Calculations on Ga₃AsSb₂ (P3m1) with DFT-PBEsol yield a volume of 26.6 Å³/atom.

Calculations on SrSnSSe (P4/mmm) with DFT-HSE06 yield a calculated smallest direct gap of 0.414 eV.

With DFT-HSE06, we obtain for Pb3Sn2CdTe6 (C2/m) a calculated energy gap of 0.43 eV.

Calculations on BaRh₃B₂ (P6/mmm) (+2% (0001) biaxial strain, out-of-plane dimension fixed) with mBEEF yield a calculated energy gap of 0.00 eV.